CuPdCl4 in Pbam | HSE06 hybrid DFT | theoretical minimum vertical gap between the valence and conduction bands 2.59 eV
Ta3Ni2Be7 in R-3m | r2SCAN meta-GGA | atomic volume 10.8 Å³ per atom
Ta9IrSb2 in P42/mmc | r2SCAN+rVV10 | D_calc 16.07 g/cm³ | energy relative to the most stable decomposition products 72 meV per atom | crystal binding energy relative to isolated atoms 7.59 eV/atom | DOS at E_F 0.80 per eV per atom
Be2Ga6Sn3B2O20 in P-1 | MPB, on r2SCAN with the gap of HSE06 | shortest wavelength with anomalous dispersion in a waveguide 576 nm
Co3RhSn3Ge3Te6 in R-3, temperature: 300, bands: hse06, carriers: electrons, doping: 19 | AMSET without the carriers' screening of phonons (r2SCAN's bands fitted to HSE06's, with spin-orbit coupling) | n-type Seebeck coefficient S (10¹⁹ cm⁻³, 300 K, AMSET) -456 uV/K | peak n-type thermoelectric power factor S²σ at 300 K from AMSET 44.4 μW/(cm K²) | AMSET power factor at 300 K and optimal electron doping along the most favourable axis 50.2 μW/(cm K²) | best-to-worst-axis S²σ ratio at 300 K from AMSET, at the electron concentration that maximizes the best-axis S²σ 1.2 | peak dimensionless figure of merit for electron carriers at 300 K with an assumed phonon thermal conductivity κ_ph 0.93
Au2SbAsTe2 in Cc | r2SCAN+rVV10 | D_calc 8.99 g/cm³
Be2GaO2(BO3) in Imma | a symmetry test for piezoelectricity | (e31,f²/ε)_max 0.0 GPa | hydrostatic piezoelectric charge coefficient 0.0 pC/N | largest shear component of the piezoelectric tensor d_ij 0.0 pC/N | largest squared coupling factor of the thickness-shear mode 0.0 %
AgCd3 in Fm-3m, (211) face | r2SCAN meta-GGA | WF 4.06 eV
Sr5Ge2N6 in C2/c, (100) surface | r2SCAN meta-GGA | ionization energy 2.25 eV
HfTaWGe in Cmcm | r2SCAN meta-GGA | magnetization M 0.00 Bohr magnetons per atom
Cd8Te7Se in F-43m | HSE06 hybrid DFT | theoretical band gap 1.39 eV
TaCuSi in P4/nmm, (112) face | r2SCAN meta-GGA | WF 4.51 eV
HfTe2O8 in P2_1 | r2SCAN+rVV10 | atomic volume 11.7 Å³ per atom
Sc5HfN5 in C2/m | r2SCAN meta-GGA | D_calc 5.71 g/cm³ | energy relative to the most stable decomposition products 28 meV per atom | crystal binding energy relative to isolated atoms 6.56 eV/atom | DOS at E_F 0.28 per eV per atom
Ta5V7O24 in Pm | r2SCAN+U | formation energy -2.86 eV/atom
Li3Ti4NbO12 in R3 | r2SCAN meta-GGA | magnetization M 0.00 Bohr magnetons per atom
Ge31Si in P-42m | HSE06 hybrid DFT | theoretical band gap 0.77 eV
PbLa4Ti4O15 in P-3c1 | r2SCAN meta-GGA | atomic volume 12.3 Å³ per atom
FeCrWO6 in P312 | r2SCANh | magnetization M 0.22 Bohr magnetons per atom
MnIr2Se4 in Fd-3m, temperature: 300 | Boltzmann equation in the hybrid HSE06 | mean frequency-normalised phonon linewidth at 300 K from HSE06 Boltzmann transport 0.33 % | relative coherence contribution to the lattice thermal conductivity at 300 K (BTE, HSE06) 0.88 %
PdBr2 in Pnnm, temperature: 600, bands: hse06, carriers: electrons, doping: 19 | strained cells' stresses (r2SCAN) | input longitudinal modulus for the AMSET calculation 19 GPa
RbB4N4 in P-6m2 | r2SCAN+rVV10 | reflectance contrast between polarisations at 1550 nm 36 points
Ni(ClO3)2 in P2_1 | r2SCAN+U (remark: the magnetic order is undecided) | maximum magnetic moment on an individual atom 1.73 Bohr magnetons | saturation magnetic polarisation J_s 0.19 T | energy by which FM order is favored over the best competing order 0.0 meV per magnetic atom
SrMnO3 in Pm-3m, (211) surface | r2SCAN+U | surface energy per unit area 1.39 J/m²